Computed values

Ca2H2Te (space group I4/mmm) was studied in r2SCAN, where its magnetization M equals 0.0 μB/atom.
Zr6TaN8 (space group Fm-3m) was studied in r²SCAN with the coupling to phonons, where its r2SCAN Sommerfeld coefficient equals 17.40 mJ/(mol K²).